First-principles data

At the r2SCAN level, the recoil ejection of SiCl3 from the surface of initially bare Si(100), with buckled dimers (p(2×2)), then modified (added Cl: 8.5 per nm²) (kick along the outward normal to the group SiCl3 as a whole, which has 1 Si-Si bond to the surface and whose Si lies 1.35 Å below the highest atom, 1.18 nm² cell at 0 K) (remark: this method missed its lab check on differences between elements' cohesive energies) shows a rigid separation energy of neutral SiCl<sub>3</sub> from the surface (no atoms relaxed) of 2.62 eV.